Calculated properties

When an O atom (bonded to 1 In and 2 Ga at 1.82 to 2.14 Å) (the higher in coupling of 2 such) in a-In-Ga-O (cation ratio In:Ga = 1:5) (defect-free, quenched sample 6) is calculated with r²SCAN with semicore states (remark: such values missed their lab check; a learned potential made the glass), the NQCC C_Q for ¹⁷O is 6.29 MHz.
We ran r2SCAN on Ti at the Σ9 symmetric tilt grain boundary with [1-10] tilt axis and (221) habit plane in fcc Ir (substituting for Ir 0.6 Å from the boundary plane, one solute atom per 0.89 nm²) (remark: this method missed its lab check) and found that its segregation energy from substitutional solution in bulk iridium (negative when the solute is bound) is 0.58 eV.
When the aqueous cleavage of the Si-Si bond of Si(OH)-Si at a corner of a ten-atom cage cut from silicon and capped with H, as on a (111) face (a cluster model of silicon) by F⁻ with NH4⁺ (3 further explicit waters, etchant at 1 mol/L, its parts already together, associative path) is calculated with r²SCAN-D4/SMD//B3LYP-D4 (remark: this method missed its lab check), the Gibbs free energy of activation ΔG‡ at 25 °C for the greatest climb from the reactants or any previously reached minimum is 64.9 kJ mol⁻¹ and the log10 of the pseudo-first-order Eyring rate constant per bond in s⁻¹ at 25 °C and 1 mol/L preassociated etchant is 1.4.
We ran r2SCAN on an O vacancy with added 2 H near the interface of SiO2 on the polar faces of 4H-SiC (3.1 Å into the amorphous SiO2 from interface 1, the Si face, (0001), of 4H-SiC against SiO2) (remark: one site in one model; not checked against measurements) and found that its total detachment energy of 2 H to free atoms at unchanged charge state +2 is 6.27 eV and its binding energy (positive if bound) relative to 2 free H atoms (Fermi level at the VBM of 4H-SiC) is 6.27 eV.
We ran r²SCAN+rVV10 on single Nb atom on freestanding 1T-HfSe2 monolayer with two Se vacancies at nearest sites on opposite faces (where it lands) (remark: the spin state depends on the k-mesh) and found that its Hirshfeld spin population of Nb, N↑ − N↓ is 0.07 μ_B and its net spin moment is 1 μ_B.
We ran r²SCAN ΔSCF on an added Al atom (bonded to 1 O at 1.84 Å and 4 N at 2.03 to 2.12 Å; 0.4 Å outside the electrode's outer plane) at Al on Ti's site (0.4 Å outside the electrode's outer plane) in a stack of monoclinic HfO2(010) sandwiched between TiN(001) electrodes (remark: atoms' shifts narrowly missed their lab check; one small model of the interface; the stack has a lower, rebuilt form; the oxide's binding energies are probably too high) and found that its Al 2p XPS peak position in binding energy (E_F = 0, calibrated to one measured peak) is 74.74 eV.
When Ti in solid solution in V2N (P-31m, No. 162) (rich limits set by the pure elements or spontaneous vacancies, ignoring other compounds) is calculated with r2SCAN (remark: this method missed its lab check; this route is in doubt), the equilibrium E_a for V-vacancy-assisted diffusion from the ground-state site, V-rich is 5.31 eV and the equilibrium activation energy for diffusion by the V vacancy mechanism, relative to its most stable site (N-rich limit) is 3.67 eV.
When atomic N adsorbed on bare GaP(110) (coverage 0.80 per nm²) is calculated with ωB97M-V//r²SCAN+rVV10 (remark: the same calculation in r2SCAN+rVV10 missed its lab check; a bond of the surface opens), the ΔE_ads (negative means binding) is -3.46 eV and the E_ad referenced to 0.5 N2 is 1.55 eV.
We ran LAK on r²SCAN geometries on a Zn atom (bonded to 5 O; 3.99 Å from the defect) at an O vacancy (charge +2; the missing O was bonded to 4 Ga; nearest metals Ga at 2.0 Å, Ga at 2.1 Å, Ga at 2.3 Å, Ga at 2.4 Å and Ga at 3.6 Å) in a-Ga-Zn-O (cation ratio Ga:Zn = 5:1) (remark: such values missed their lab check; a learned potential made the glass) and found that its C_Q(⁶⁷Zn) is 29.9 MHz.
When an O atom (bonded to 1 In, 1 Ga and 1 Zn; 3.77 Å from the defect) at interstitial H (charge -1; as a hydroxyl; nearest metals Ga at 2.3 Å, Zn at 2.4 Å, In at 2.9 Å, Zn at 3.1 Å and In at 3.3 Å) in amorphous phase of In-Ga-Zn-O with 2:1:2 cation stoichiometry is calculated with r2SCAN (remark: such values missed their lab check; a learned potential made the glass; the structure isn't a minimum in HSE06; metals trap two of the electrons, and in HSE06 such forms are almost never as stable as charge +1; includes a lasting rearrangement of the glass), the NQCC C_Q for ¹⁷O is 5.27 MHz and the asymmetry η_Q of the quadrupole coupling tensor is 0.65.
When a Zn atom (bonded to 4 O at 1.91 to 1.98 Å) in amorphous In-Zn oxide (In:Zn = 2:1) (defect-free, quenched sample 6) is calculated with r²SCAN with semicore states (remark: such values missed their lab check; a learned potential made the glass), the C_Q(⁶⁷Zn) is 21.9 MHz.
When an O atom (of a hydroxyl; neighbours In at 2.24 Å (which has 6 O), In at 2.30 Å (6 O), In at 2.32 Å (5 O); H at 0.973 Å; 0.97 Å from the defect) at interstitial H (charge -1; as a hydroxyl; nearest metals In at 2.6 Å, In at 3.0 Å, In at 3.0 Å, In at 3.3 Å and In at 3.3 Å) in amorphous In-Zn oxide (In:Zn = 5:1) is calculated with HSE06 ΔSCF on r²SCAN geometries (remark: a learned potential made the glass; the structure isn't a minimum in HSE06; it may ionize in a larger cell; metals trap two of the electrons, and in HSE06 such forms are almost never as stable as charge +1; includes a lasting rearrangement of the glass; without the cell's charged background, about 0.2 eV higher per unit of positive charge), the core-electron binding energy shift ΔCEBE of O 1s from the O mean in the defect-free film is 1.88 eV.
We ran HSE06 on the (F_O–V_O) defect complex in zircon (ZrSiO4) (charge -2, spin 1/2, about Cs symmetry, nucleus: O with 1 Si at 1.63 Å and 2 Zr at 2.06 to 2.34 Å, 2.34 Å from the atom with the most spin, mean of 2 alike) and found that its ¹⁷O A_iso is -0.58 MHz, its electron–nuclear dipolar coupling constant T for ¹⁷O (A∥ = A_iso + 2T) is -2.21 MHz, its ¹⁷O NQCC is -3.47 MHz, its asymmetry of the EFG tensor is 0.68, its net spin within the atom's Voronoi cell is 0.020 electrons and its p-orbital spin population in the atom's PAW sphere is 0.006 electrons.
We ran r²SCAN ΔSCF on r²SCAN+rVV10 geometries on a C atom (bonded to O and 2 C, and to Si of the surface) of intact adsorbed acetylacetone (enol) on adsorbate-free Si(111) (2×2) surface with adatoms and rest atoms (coverage 0.65 per nm²) (remark: the real surface's full reconstruction is left out; at best metastable, as a reacted form is lower) and found that its BE(C 1s) relative to E_vac of the surface prior to adsorption (single-line experimental calibration) is 290.62 eV.
We ran PBEsol on planar-constrained hexagonal h-AlN with 33.3% of the cations replaced by Y (clamped to the wurtzite phase's (0001) plane at -1% biaxial strain, one quasi-random Al32Y16N48 cell) (remark: not checked against measurements) and found that its total energy relative to the wurtzite-structure film is 353.1 meV per formula unit.
When O on C's site next to Sn on C's site in C (Fd-3m) (charge +1, spin 1/2, about Cs symmetry, nucleus: Sn with 1 O at 1.88 Å and 5 C at 1.88 to 2.58 Å, part of the defect, 2.61 Å from the atom with the most spin) is calculated with HSE06 (remark: the isotropic part lacks core polarization), the A(¹¹⁹Sn) principal value (smallest in magnitude) is 97.0 MHz, the intermediate-magnitude principal value of the ¹¹⁹Sn hyperfine tensor is 131 MHz and the principal ¹¹⁹Sn hyperfine coupling constant of largest magnitude is 144 MHz.
We ran HSE06 on a V_O–H pair near the monoclinic HfO2(001)/amorphous SiO2 heterointerface (5.9 Å into the monoclinic HfO2 from interface 1) (remark: one site in one model; the passivant doesn't stay bonded at the defect; its depth differs with its charge; this method missed its lab check) and found that its ε(+3/+1) − E_VBM (monoclinic HfO2) is 2.27 eV.
We ran G0W0@ωB97X-D3(BJ)//ωB97X-D3(BJ) on gaseous SiMe(OH)3 (name: trihydroxy(methyl)silane) and found that its binding energy of occupied level 1, counted from the highest, with levels of like energy grouped is 11.6 eV, its binding energy of occupied level 2, counted from the highest, with levels of like energy grouped is 12.0 eV, its binding energy of occupied level 3, counted from the highest, with levels of like energy grouped is 12.5 eV, its binding energy of occupied level 4, counted from the highest, with levels of like energy grouped is 13.1 eV, its binding energy of occupied level 5, counted from the highest, with levels of like energy grouped is 13.6 eV and its binding energy of occupied level 6, counted from the highest, with levels of like energy grouped is 14.1 eV.
We ran r²SCAN+rVV10 on rescaled rev-vdW-DF2 geometries on H_Si in C54-TiSi2(131) (Si/Ti termination, site depth 4.6 Å) (axes a < b < c, H sits at the side of the vacancy, whose formation is included) (remark: the same calculation in rev-vdW-DF2 missed its lab check on pure metals) and found that its E_sub(H_Si), references ½ H2 gas and solid Si is 2.18 eV.
We ran rev-vdW-DF2 on Al(CH3)3 on Me-amd-precovered Al/Sc-terminated Al3Sc(111) (2.5 Me-amd/nm²) (2.03 nm² cell, Me-amd: N,N'-dimethylacetamidinate) (remark: the layer rearranges into a higher form than its reference, and a lower one may exist) and found that its nearest-neighbor distance from adsorbate Al to surface Al is 2.81 Å, its d(Al_ads–Sc_surf), shortest is 3.02 Å, its d(C_ads–Sc_surf), shortest is 2.63 Å and its r_max(Al–C), adsorbate-internal bonds is 2.04 Å.
We ran r2SCAN on C at a vacancy trap on the Nb sublattice of NbN (P-6m2, No. 187) (C next to 1 N, host N displaced off the lattice sites, including the vacancy's formation, C taken from diamond, removed Nb referred to the pure element) (remark: not checked against measurements) and found that its heat of solution without zero-point correction is 6.71 eV.
We ran DD-r²SCAN on the (Hf_Si–K_i) defect complex in low quartz (SiO2) (in its lowest form at each charge) (remark: depends on the cell's size; not checked against measurements) and found that its trace of the relaxation volume tensor for q = +1, E_F at the VBM is 51.8 Å³, its relaxation volume of the defect with charge +1, electron chemical potential at the CBM is 72.5 Å³, its rate of change of the formation energy with equibiaxial tensile strain in (001), charge +1, Fermi level at the top of the valence band is -233 meV/%, its rate of change of the formation energy with uniaxial-stress tensile strain along [100], q = +1, Fermi energy at the valence band edge, lowest value over orientations is -154 meV/% and its upper limit over orientations of the formation energy vs. tensile strain slope, uniaxial stress along [100], charge +1, Fermi energy at the valence band edge is -17 meV/%.
We ran transition-state theory on rev-vdW-DF2 with r²SCAN+rVV10's prefactor on a single Mn adatom on unpassivated W-terminated WC(0001) (remark: the same calculation in r2SCAN+rVV10 missed its lab check on barriers; functionals disagree on its spin) and found that its jump rate per path along the easiest diffusion direction at 25 °C is 4.5e+08 s⁻¹, its jump rate per path along the easiest diffusion direction at 100 °C is 2.2e+09 s⁻¹, its jump rate per path along the easiest diffusion direction at 250 °C is 1.4e+10 s⁻¹ and its jump rate per path along the easiest diffusion direction at 400 °C is 3.7e+10 s⁻¹.
We ran PBEsol ΔSCF on r²SCAN+rVV10 geometries on a Cu atom (in C5H7CuO2; bonded to O, and to 3 Al of the surface) of the adsorbed product of the step Cu(acac)2 → Cu(acac)* + acac* on bare Al(111) (coverage 0.91 per nm²) (remark: its lab check passed, but had no case like this; its calibration, in a metal, may not carry over; the product may have lower forms; less sure for a transition metal in a compound) and found that its Cu 2p3/2 core-level binding energy (CLBE, Fermi-level reference, aligned to one measured peak) is 933.00 eV.
We ran CCSD(T)//ωB97X-D3(BJ) on the gas-phase ion-pair formation e⁻ + BMe3(thf) → BMe2(thf)⁺ + CH3⁻ + e⁻ (thf: tetrahydrofuran) (remark: not checked against measurements) and found that its thermochemical reaction threshold ΔE(0 K) is 8.03 eV.
When O vacancy near the amorphous Al2O3/amorphous SiO2 interface (0.5 Å into the amorphous SiO2 from interface 1) is calculated with TASK (remark: one site in one model; a metastable level in HSE06; the defect moves or rebonds away from this site; the same calculation in HSE06 missed its lab check), the Fermi level above the amorphous Al2O3 VBM at which charge states -1 and -2 have equal formation energy is 4.02 eV.
We ran r²SCAN molecular dynamics on the recoil ejection of N from the surface of GaN(10-10) surface without adsorbates (kick along the outward normal to the N atom, which has 3 N-Ga bonds to the surface and is outermost, 0.99 nm² cell at 0 K, one trajectory after a recoil of 8.135 eV) and found that its potential energy change at 68.63 fs is 6.48 eV and its potential energy change at 87.64 fs is 6.78 eV.
We ran ωB97M-V//ωB97X-D3(BJ) on gaseous VH(OEt)2 (name: diethoxohydridovanadium) (remark: not checked against measurements) and found that its adiabatic ionization potential is 7.42 eV.
When diethylzinc (DEZ) adsorbed on the bare GaSb(110) surface (coverage 0.63 per nm², intact) is calculated with ωB97M-V//r²SCAN+rVV10 (remark: the same calculation in r2SCAN+rVV10 missed its lab check; at best metastable, as a reacted form is lower in r2SCAN+rVV10), the ΔE_ads (negative means binding) is -0.95 eV.
When the reaction Cl* + H* → HCl(g) (recombinative desorption) at two bonded surface atoms (Ga-Cl and As-H) on otherwise clean GaAs(111)A-2×2 (1.66 nm² cell) is calculated with ωB97M-V//r²SCAN+rVV10 (remark: r2SCAN+rVV10 missed its lab check on barriers), the E_act is 1.37 eV and the reverse activation energy from the adsorbed products is 0.54 eV.
We ran LDA on r²SCAN+rVV10 geometries on a shorted metal-ferroelectric-metal structure of Pca2_1 Hf0.5Zr0.5O2(001) with Ti-terminated TiN(111) as top and bottom electrodes (8 cation planes thick, ordered alloy, rock-salt TiN strained to fit the film, abrupt single-domain model, polarization counted from cubic fluorite, with Ti in place of all the outermost cations at its top interface, polarized toward the top interface) (remark: not checked against measurements; sensitive to spin; the film became distorted at an interface) and found that its out-of-plane electric field in the film (negative when opposite to the polarization) is -0.8 MV/cm.
We ran RPBE on rescaled rev-vdW-DF2 geometries on S substituting for one Zr atom at a depth of 4.6 Å in Si-terminated ZrSi2(021) (axes c < a < b, S relaxes off the site) (remark: the same calculation in rev-vdW-DF2 missed its lab check on pure metals) and found that its energy to replace one zirconium atom with sulfur, using gaseous H2S minus H2 as the source and solid zirconium as the sink is 4.37 eV.